3.0×10²¹ cm⁻³ As-doped SiC (polytype 4H, P63mc, C-site dopant fraction 6.25%) (periodic array of neutral dopants, site beside 4 Si (hexagonal), at the undoped r2SCAN lattice, site symmetry 3m, no spin-orbit coupling) was studied in LAK on r²SCAN geometries (remark: not checked against measurements; another form is close in energy, and other methods may prefer it; its carriers are neither clearly free nor bound; the valence band edge is ill-defined), where its Ev(doped) − Ev(undoped) for the lowest sublevel of the split edge equals -0.383 eV, its spectral weight carried by the lowest component of the split valence band maximum equals 50 %, its shift of the second-lowest VBM sublevel (doped − undoped) equals 0.757 eV and its VBM spectral weight (second split component from the bottom) equals 44 %.
Ir ad-cluster of 4 atoms on Cu(100) (lowest form found, unreacted with the surface) was studied in RPBE (remark: the same calculation in r2SCAN+rVV10 missed its lab check; a larger cell may hold a lower, longer shape), where its binding energy per atom relative to isolated adatoms (positive = bound) equals 0.86 eV, its ΔE per atom relative to bulk metal equals 1.37 eV, its mean adsorption energy per atom relative to free atoms (positive = exothermic) equals 5.16 eV and its E_2 + E_2 − EN (adsorbed clusters, N the total number of atoms) equals 1.67 eV.